DFT results

At the DFT-HSE06 level, VCuNi [P-6m2, no. 187] shows a lowest optical phonon at the zone centre (negative if imaginary) of -187.8 cm⁻¹. At the DFT-r2SCAN level, FeRhSi2 [P4/mmm, no. 123] shows a lowest optical phonon at the zone centre (negative if imaginary) of 113.1 cm⁻¹. According to r²SCAN+D4, CsCuSe [Cmcm] has a lowest optical phonon at the zone centre (negative if imaginary) of 21.83 cm⁻¹, a mean electronic relative permittivity of 4.091 and a long-wavelength refractive index (mean over directions) of 2.023. According to HSE12, Pt2AuAl [P4/mmm] (on the lattice of Pt2CuAl) has a lowest optical phonon at the zone centre (negative if imaginary) of 98.92 cm⁻¹.